| Crystal | Method | Remark | Energy required to form a Mo vacancy [eV] | Energy required to form a Mo self-interstitial [eV] |
|---|---|---|---|---|
| Mo self-diffusion along the Σ11 (113)[1-10] symmetric tilt grain boundary in bcc Mo | RPBE | the same calculation in r2SCAN missed its lab check | 1.26 | 1.11 |